Computed values

Crystal, Space group, Case, Method, Remark, Result
Ni(CH3C(O)CHC(CH2)O) adsorbed on Ni/Si-terminated NiSi(010) (axes b < a < c), -, -, rev-vdW-DF2, -, d_max(C-C) within the adsorbate 1.51 Å; max. C-O bond length (adsorbate) 1.38 Å; d(Ni–C) in the adsorbate 2.24 Å; d(Ni–O) in the adsorbate 2.02 Å
transition structure for formation of Ti(C2H5)Cl3 and Al(C2H5)2Cl via gas-phase ligand exchange of TiCl4 with Al(C2H5)3, -, step 1 of 2 on the singlet surface, ωB97X-D3(BJ), -, imaginary frequency magnitude 60 cm⁻¹; sum of Hirshfeld atomic charges Σq over the fragment from reactant 1 0.19 e
isolated neutral O–S diatomic system, -, lowest-lying electronic state obtained, scalar-relativistic r2SCAN, -, highest occupied molecular orbital energy at a separation of 0.35 Å -5.94 eV; highest occupied molecular orbital energy at a separation of 0.4 Å -5.65 eV; highest occupied molecular orbital energy at a separation of 0.45 Å -5.36 eV; highest occupied molecular orbital energy at a separation of 0.5 Å -5.09 eV; highest occupied molecular orbital energy at a separation of 0.6 Å -4.27 eV; highest occupied molecular orbital energy at a separation of 0.7 Å -4.83 eV
thermal ALD process for TaSi2 with TaF5 as the first precursor and Si3H8 as the second reactant on Si-terminated TaSi2(10-12), -, "doses: 10 Pa for 2 s then 100 Pa for 10 s, with 5 s purges", a mean-field microkinetic model on r2SCAN+rVV10//rev-vdW-DF2 (worse than guessing on published processes), "this model missed its lab check; some by-products' volatility is assumed; saturation is unsure, as dense layers rebuild the surface; self-limited growth; the amount may depend on the film's assumed reach", net Si GPC at 300 °C 28 atoms/nm²; net Ta GPC at 300 °C 14 atoms/nm²; net Si GPC at 400 °C 26 atoms/nm²; net Ta GPC at 400 °C 13 atoms/nm²
a-Ta2O5 with an OH site density of 4.7 sites/nm², -, "reaction C2H3O2* + H2O → AcOH + OH* at a full inhibitor layer of acetic acid (bound by AcOH + OH* → C2H3O2* + H2O; 3.9 per nm²), supercell area 1.27 nm², p_gas = 10 Pa", transition-state theory on r2SCAN+rVV10, this method missed its lab check on layers' densities and losses; includes a rearrangement of the surface; one patch of a glass that a learned potential made; the loss may only thin the layer; the reference surface relaxed to a lower form; the slab has a lower form, "common logarithm of the net per-site reaction rate in s⁻¹ at 150 °C, competition from other reactions ignored -2.3; common logarithm of the net per-site reaction rate in s⁻¹ at 250 °C, competition from other reactions ignored -0.8; common logarithm of the net per-site reaction rate in s⁻¹ at 350 °C, competition from other reactions ignored 0.1; common logarithm of the net per-site reaction rate in s⁻¹ at 450 °C, competition from other reactions ignored 0.8"
Ti solute at the Cu(111)∥bcc-Ta(110) CSL interface, -, "0.78 nm² of interface per solute atom, supercell with 14:10 surface cells, rotation angle 10.2°, in-plane strains in Ta of 3.1% and -2.7%", r²SCAN, "this method missed its lab check; an idealized interface, with no sites tried inside the Ta; the conductor would break within itself first", "Rice-Wang embrittlement energy per solute atom, signed negative for embrittlers and positive for cohesion enhancers, solute ending up on the Ta fracture surface 0.67 eV; segregation-induced change in ideal work of fracture per unit area, solute ending up on the Ta fracture surface 0.14 J/m^2"
(0001) surface of β-Si3N4 with NH2 and NH coverages of 6.0 and 6.0 nm⁻², -, "C atom (in C4H10AlO; bonded to H, O and 2 C) of the adsorbed product of the step N-H* + AlMe2(OiPr) → N-AlMe(OiPr)* + CH4, at a coverage of 0.67/nm²", r2SCAN on r2SCAN+rVV10 geometries, the product may have lower forms, "ground-state Bader charge of C 0.52 e; C Bader charge (core-hole state, incl. hole charge) -0.56 e; number of electrons gained by the adsorbate on core-hole formation from Bader analysis, which overestimates the charge transfer 0.12"
fluorine-terminated m-HfO2(-111) with a F surface density of 18.3 nm⁻², -, "ligand transfer F* + TiCl4 → Cl* + TiFCl3, which hands Cl to a top Hf atom (originally bonded to 5 F and 3 O), 1.31 nm² surface cell", rev-vdW-DF2//r2SCAN+rVV10, "r2SCAN+rVV10 missed its lab check on barriers; a higher saddle may lie on the way; the saddle may be that of another motion; the starting site has a lower form; the surface is metastable, as it has a lower form", E_a from the adsorbed state 0.36 eV; transition-state energy vs. reactants at infinite separation 0.06 eV; backward barrier from the adsorbed product state 0.08 eV
bare W(110) slab, -, "reaction HfCp(OMe)3 → C8H13HfO3* + H* (by C-H scission; HfCp(OMe)3 = (cyclopentadienyl)trimethoxohafnium) at a full inhibitor layer of acetylacetone (enol) (bound by Hacac → C5H7O2* + ½ H2; 2.7 per nm²), supercell area 1.48 nm², p_gas = 10 Pa", transition-state theory on rev-vdW-DF2//r2SCAN+rVV10, not checked against measurements; assumes that the H is carried off; with estimated vibrations, "common logarithm of the net per-site reaction rate in s⁻¹ at 150 °C, competition from other reactions ignored -16.2; common logarithm of the net per-site reaction rate in s⁻¹ at 250 °C, competition from other reactions ignored -14.6; common logarithm of the net per-site reaction rate in s⁻¹ at 350 °C, competition from other reactions ignored -13.4"
clean TiN(100), -, "reaction BuSH → SH* + C4H9* (BuSH = butanethiol), supercell area 1.16 nm², p_gas = 10 Pa", transition-state theory on optB88-vdW//r2SCAN+rVV10, "r2SCAN+rVV10 missed its lab check on sticking probabilities; the product can fall back, so it assumes a further step that takes 1 s; with estimated vibrations", "common logarithm of the net per-site reaction rate in s⁻¹ at 150 °C, competition from other reactions ignored 1.0; common logarithm of the net per-site reaction rate in s⁻¹ at 250 °C, competition from other reactions ignored 0.2; common logarithm of the net per-site reaction rate in s⁻¹ at 350 °C, competition from other reactions ignored -1.9; common logarithm of the net per-site reaction rate in s⁻¹ at 450 °C, competition from other reactions ignored -3.5"
isolated neutral Co–Au diatomic system, -, "energies in the center-of-mass system, collision at zero impact parameter, lowest state found", scalar-relativistic CCSD(T), "not checked against measurements; less sure, as one determinant describes the pair poorly", closest-approach distance at 1 eV 1.888 Å; closest-approach distance at 3 eV 1.789 Å; closest-approach distance at 10 eV 1.600 Å
perovskite-type NaTaO3, -, "Pnma phase, no external stress, a ≤ b ≤ c in pseudocubic notation", GGA-PBEsol, the same calculation in PBEsol on the r2SCAN+rVV10 structure missed its lab check, ε_∞ along a 5.28; high-frequency relative permittivity ε_∞ in the b direction 5.28; high-frequency relative permittivity parallel to the c axis 5.27
gaseous hafnium tetrachloride (HfCl4), -, "Hf atom (bonded to 4 Cl), free gas-phase molecule", r2SCAN on r2SCAN+rVV10 geometries, -, "ground-state Bader charge of Hf 2.32 e; Hf Bader charge (core-hole state, incl. hole charge) 2.32 e"
Ta, Im-3m, "large island of monatomic height on the (110) surface, no reconstruction, equilibrium shape at 0 K from the energies of steps running along [1-10], [1-11] and [001]", GGA-PBEsol, the same calculation in r2SCAN+rVV10 missed its lab check, maximum-to-minimum width ratio of the island 1.38; L_step/L_total for island edges along [1-10] 12 %; L_step/L_total for island edges along [1-11] 46 %; L_step/L_total for island edges along [001] 41 %
OH-terminated α-cristobalite SiO2(101) bearing 4.9 single Si–OH groups per square nanometer, -, "Cl atom (in C2H5Cl3Mo; bonded to Mo; one of 2 alike) of the adsorbed product of the step O-MoCl4* + BEt3 → O-MoEtCl3* + BEt2Cl (earlier: MoCl5 binds at O-H and loses Cl as HCl), at a coverage of 0.61/nm²", PBEsol ΔSCF on r2SCAN+rVV10 geometries, "its lab check passed, but had no case like this; the product may have lower forms", "E_B(Cl 2p3/2) (adsorbate-free surface E_vac = 0, calibrated to one experimental line) 204.80 eV"
"H-precovered Si(001)-(2×1), reaction site excepted, with one C atom in the subsurface directly under the site", -, "reaction Si2H6(g) → SiH3* + SiH3* (dissociative adsorption) at the two atoms of one dimer (bare Si and bare Si), 2.36 nm² surface cell", HSE06-D3(BJ)//r2SCAN+rVV10 with a ωB97M-V cluster correction, not checked against measurements, adsorption energy of the reactant before it reacts (negative values mean binding) -0.61 eV; ΔE_rxn from the separated reactants to the product -2.80 eV
gaseous MoO2Et, -, name: ethyldioxomolybdenum, ωB97X-D3(BJ), -, distance from the molybdenum centre to a ligand oxygen atom 1.686 Å; distance from the molybdenum centre to a ligand carbon atom 2.097 Å; θ_C-Mo-O 112 degrees; oxygen–molybdenum–oxygen angle 118 degrees
h-BN, -, "H_i–N_B, at the measured lattice, charge +1, C3v symmetry, atom: the defect's H, with 1 N as neighbours", r²SCAN, -, "H...N separation to the closest acceptor toward which the N-H bond is directed 1.86 Å; D···A distance (N–H···N, nearest acceptor faced by the bond) 2.91 Å; ∠N–H···N (nearest acceptor faced by N–H) 180 degrees"
amorphous In-Ga-Zn oxide (In:Ga:Zn = 3:2:1), -, "O vacancy (charge +1; the missing O was bonded to 2 In and 2 Ga; nearest metals In at 2.1 Å, Ga at 2.3 Å, In at 2.3 Å, Ga at 2.4 Å and In at 3.0 Å)", r²SCAN, not checked against measurements; a learned potential made the glass; it may ionize in a larger cell; this form is never the stable one in HSE06, "rms width of the whole ESR spectrum from In, Ga and H hyperfine coupling 341.4 mT; rms width of the whole ESR spectrum from In, Ga and H hyperfine coupling with the dominant nucleus omitted 58.1 mT; fractional spin participation ratio in a supercell of approximately 170 atoms 0.086"
"thermal ALD of Ru on Ru(0001) from Ru(cymene)(tmm), then N2H4", -, "doses: 10 Pa for 2 s then 100 Pa for 10 s, with 5 s purges, cymene: p-cymene, tmm: trimethylenemethane", a mean-field microkinetic model on r2SCAN+rVV10//rev-vdW-DF2 (worse than guessing on published processes), "this model missed its lab check; the model has no sink for the precursor's carbon, so any that stays limits growth", low-temperature edge of the ALD window for temperatures scanned from 50 to 400 °C 375 °C
2H-phase MoSe2 (P63/mmc) with 1.56% P-for-Se substitution (dopant concentration 5.0×10²⁰ cm⁻³), -, "layered bulk, neutral dopants in a periodic supercell, undoped r2SCAN+rVV10 lattice parameters, without SOC", r2SCAN on r2SCAN+rVV10 geometries, the same calculation in HSE06 missed its lab check, computed band-gap change ΔE_g for jellium hole doping of the pure host to the same carrier concentration 0.007 eV
"Al2O3 (amorphous, 7.2 surface OH per nm²)", -, "N atom (bonded to H, and to O and 2 Al of the surface) of intact adsorbed NH, at a coverage of 0.90/nm²", HSE06 ΔSCF on r2SCAN+rVV10 geometries, "not checked against measurements; one small patch, and a learned potential made the glass; the surface is metastable, as it has a lower form; at best metastable, as a reacted form is lower; a bond of the surface opens", ΔBE(N 1s) vs. gas-phase NH3 (reference N bonded to 3 H) -0.72 eV
gas-phase complex formed between TiI4 and (CH3)2NNH2 before protolysis releases HI and leaves Ti(CH3N(CH3)NH)I3, -, singlet spin state, r2SCAN-D4//ωB97X-D3(BJ), not checked against measurements, enthalpy change from the free reactants at 298 K -47.4 kJ mol⁻¹
dissociative electron attachment to gas-phase TaF3(OH) yielding TaF2(OH)⁻ + F, -, -, B2GP-PLYP-D3(BJ)//ωB97X-D3(BJ), not checked against measurements, thermodynamic threshold (T = 0 K) 5.23 eV
Cu2O(100) with 5.6 bridging OH per nm² (a model of copper's native oxide), -, "reaction O-H* + RuO4 → O-RuO3(OH)*, 1.43 nm² cell", r2SCAN+rVV10, a structure isn't fully relaxed, net Bader charge of the reacting H atom at the TS 0.58 e; net Bader charge of the reacting Ru atom at the TS 2.01 e
isolated neutral Ga–Ir diatomic system, -, "energies in the center-of-mass system, collision at zero impact parameter, lowest state found", scalar-relativistic CCSD(T), "not checked against measurements; lacks spin-orbit coupling, which matters here", closest-approach distance at 1 eV 1.789 Å; closest-approach distance at 3 eV 1.718 Å; closest-approach distance at 10 eV 1.571 Å; closest-approach distance at 30 eV 1.374 Å; closest-approach distance at 100 eV 1.123 Å
diamond cubic Si, Fd-3m, "Fe_i–B_Si, charge 0, spin 3/2, about C3v symmetry, nucleus: Si with 4 Si at 2.36 to 2.39 Å and 1 Fe at 2.81 Å, 2.81 Å from the atom with the most spin, mean of 3 alike", r2SCAN on HSE06 geometries, the isotropic part lacks core polarization, Fermi-contact hyperfine coupling a for silicon-29 -6.19 MHz; ²⁹Si anisotropic hyperfine parameter b (with A∥ = a + 2b) 1.00 MHz
ZnInGaO4, R3m, "Ti on In's site, ordered model, charge +1, no free-carrier scattering, 1e20 defects/cm³, averaged over directions", HSE06 (partly with r2SCAN force constants) + T-matrix and Boltzmann transport, "the same calculation in r2SCAN missed its lab check on dopants that give free carriers; the defect's scattering is probably a little low; the change in the bonds probably reaches beyond the atoms calculated; the real, disordered material conducts heat much less well", phonon thermal conductivity at 300 K with defect-induced force-constant changes but no mass difference 22.7 W m-1 K-1
ZrSiO4, I4_1/amd, "H_i–F_O, ground-state configuration in each charge state", DD-r2SCAN, the supercell may bias an open shell's anisotropy; not checked against measurements, "P_min (q = -1, E_F at VBM), lowest principal value of the elastic dipole tensor P_ij (P > 0 for expansion) 5.4 eV; intermediate principal value of the elastic dipole tensor (positive = expansive) for charge state -1, Fermi level at the VBM 7.7 eV; P_max(q = -1, E_F = E_VBM), largest eigenvalue of the elastic dipole tensor (positive = expansion) 16.1 eV"
NbPt3, Pmmn, "r2SCAN structure, axes a < c < b", r2SCAN + Boltzmann transport with a constant relaxation time, this method missed its lab check on Hall coefficients for a constant mean free path; so anisotropic that a polycrystal's value can lie far from the mean, "295 K ordinary Hall coeff. (low field, B along a, − for electrons, + for holes) 7.64 ×10⁻¹⁰ m³/C; normal Hall coefficient at 295 K (low field along b, negative for n-type conduction) 6.18 ×10⁻¹⁰ m³/C; ordinary weak-field Hall coefficient at 295 K with the field along the c axis (negative for electron-like carriers) 3.54 ×10⁻¹⁰ m³/C; 295 K ordinary Hall coeff. (low field, avg. over directions, − for electrons, + for holes) 5.79 ×10⁻¹⁰ m³/C"
gas-phase reaction P(OtBu)3 + NH3 → P(NH2)(OtBu)2 + tBuOH, -, -, transition-state theory on CCSD(T)//PBE0-D3(BJ), not checked against measurements; the barrier from the reactants' complex may be much higher, "log10(k_obs/s⁻¹) under pseudo-first-order conditions, 100 Pa co-reactant, 200 °C -15.9; log10(k_obs/s⁻¹) under pseudo-first-order conditions, 100 Pa co-reactant, 300 °C -12.8; log10(k_obs/s⁻¹) under pseudo-first-order conditions, 100 Pa co-reactant, 400 °C -10.6"
tetragonal (P42/nmc) ZrO2 with N on 3.12% of the anion sites and F on 3.12% of the anion sites, -, fully relaxed Zr32O60N2F2 supercell, r2SCAN+rVV10, -, effective coordination number of Zr 6.6; mean bond distance of Zr to its bonded neighbours 2.155 Å; effective coordination number of O 3.3; mean bond distance of O to its bonded neighbours 2.155 Å; effective coordination number of N 3.8; mean bond distance of N to its bonded neighbours 2.114 Å